formula, symmetry, system, method, remark, result
tungsten molybdenum silicide (W3Mo2Si10), "C2/m, #12", -, PET-OMat-S (machine-learned potential), -, formation energy per atom -0.39 eV/atom
GaAl3As3Bi, R3m, -, DFT-LDA, without LO-TO splitting, ω_max(Γ) 370 cm⁻¹
barium zirconium titanium oxide (Ba3ZrTi2O9), "P4mm, #99", at 5 GPa, GGA-PBEsol, -, volume per atom 12.9 Å3/atom
potassium iron sulfide (KFe2S6), "Fd-3m, #227", -, PW91, not the ground state, D(E) averaged from about 0.4 eV below to about 0.4 eV above EF 0.851 states/eV per atom; spin polarization ratio near the Fermi energy -29.65 %; largest on-site spin moment 1.678 μB
AlGaB2N4, "P3m1, #156", -4.5% (0001) biaxial strain, PET-MAD-S 1.6 (machine-learned potential), -, volume per atom 7.7 Å3/atom
Ga3Al2PAs4, R3m, +1% uniaxial strain along [0001], MACE-MPA-0+D3(BJ) (machine-learned potential), -, volume per atom 22.4 Å3/atom
In3GaSe2S2, P3m1, -, PET-MAD-S 1.6+D3(BJ) (machine-learned potential), -, volume per atom 26.6 Å3/atom
Zr3GeO8, "I-42m, #121", +2.4% (001) biaxial strain, GGA-PBEsol, -, ⟨σ∥⟩ (tension positive) 11.08 GPa